Computed values

Task: estimate the LAK result for the neutral point defect v_Mg (site 1 of 2) in H16 Mg7 Ti1 in Fm-3m, #225 (calculated in a cell of 24 atoms) (remark: doubtful).
Answer: electron spin polarization in an energy window around E_F 52.62 %

Task: estimate the PBEsol result for the (10-10) surface of Y6MnAs2 in P-62m (6.7 Å film) (remark: doubtful).
Answer: electron spin polarization in an energy window around E_F 23.80 %

Q: What does r2SCAN give for the point defect Mn_Fe (14-fold site) in Al2 Fe3 Ga1 in P4/mmm, #123 (sublattice concentration 1/12) (remark: doubtful: the average over energy may be far from the value at the Fermi level itself, and can even change the other way)?
A: The electron spin polarization in an energy window around E_F is -37.66 %.

Q: What does r2SCAN give for the (1 1 0) face of Eu1 Hg1 in Pm-3m, #221 (13.4 Å thick layer)?
A: The electron spin polarization in an energy window around E_F is 28.40 % and the max. atomic spin moment m_s is 7.024 Bohr magnetons.

Task: estimate the r2SCAN result for the neutral point defect Va_Pd (site 3 of 3) in Pd5 V3 in Cmmm, #65 (calculated in a cell of 32 atoms).
Answer: electron spin polarization in an energy window around E_F 31.19 % and max. atomic spin moment m_s 1.764 Bohr magnetons

Q: What does r2SCAN give for the (11-20) face of Co3 Ni3 Pd2 in R3m, #160 (3.8 Å thick layer) (remark: doubtful)?
A: The electron spin polarization in an energy window around E_F is -54.49 %.

Q: What does r2SCAN give for the neutral point defect O_i in F6 K2 Ru1 in P-3m1, #164 (calculated in a cell of 27 atoms)?
A: The electron spin polarization in an energy window around E_F is -43.92 %, the total magnetization of the cell is 5.329 Bohr magnetons and the max. atomic spin moment m_s is 1.466 Bohr magnetons.

Q: What does PBEsol give for the point defect Nb_Ti in Fe1 K2 O6 Ti1 in P4mm, #99 (sublattice concentration 1/4) (remark: doubtful)?
A: The electron spin polarization in an energy window around E_F is 16.47 %.

Task: estimate the r2SCAN result for a (0001)-oriented slab of Al3 Ti4 (thickness ≈ 11 Å, Ga substituted for the outermost Al) (remark: doubtful).
Answer: electron spin polarization in an energy window around E_F 9.06 % and max. atomic spin moment m_s 1.190 Bohr magnetons

Q: What does rVV10 give for the neutral point defect H_i in Mo1 Nb2 S8 Zr1 in Imm2, #44 (calculated in a cell of 24 atoms)?
A: The electron spin polarization in an energy window around E_F is -0.46 %.

Q: What does r2SCAN+rVV10 give for the point defect Mn_Ru (site 2 of 2) in 6H-BaRuO3 in P63/mmc, #194 (sublattice concentration 1/6) (remark: doubtful: the run may have ended in a false, metastable or unconverged electronic or spin state)?
A: The electron spin polarization in an energy window around E_F is -31.55 % and the total magnetization of the cell is 1.021 Bohr magnetons.

Q: What does BEEF-vdW give for a (0001)-oriented slab of Bi2 N1 Ti6 (~14 Å thick, indexed on the ordered crystal's axes, outermost Bi replaced by Sc)?
A: The electron spin polarization in an energy window around E_F is 4.48 % and the max. atomic spin moment m_s is 0.509 Bohr magnetons.

Q: What does r2SCAN give for the neutral point defect Ni_Pt (site 2 of 2) in Fe1 Mn1 Ni12 Pt2 in P4/mmm, #123 (calculated in a cell of 32 atoms) (remark: doubtful: the average over energy may be far from the value at the Fermi level itself, and can even change the other way)?
A: The electron spin polarization in an energy window around E_F is -65.59 %.

Task: estimate the PBEsol result for the point defect P_N (site 1 of 5) in C1 Cr3 N5 Ti3 in P3m1, #156 (sublattice concentration 1/20) (remark: not the ground state; doubtful: two programs disagree under PBEsol).
Answer: electron spin polarization in an energy window around E_F 32.51 % and total magnetization of the cell 22.8 Bohr magnetons

Task: estimate the TM result for a neutral F interstitial in AcIrCoO6 in P312 (27-atom cell).
Answer: electron spin polarization in an energy window around E_F 9.39 %, total magnetization of the cell 2.54 Bohr magnetons and max. atomic spin moment m_s 0.525 Bohr magnetons

Q: What does r2SCAN+rVV10 give for the neutral point defect Zn_Ni (site 1 of 2) in Ni6 Sn1 Zn1 in P-6m2, #187 (calculated in a cell of 24 atoms) (remark: doubtful)?
A: The electron spin polarization in an energy window around E_F is -23.51 % and the total magnetization of the cell is 2.319 Bohr magnetons.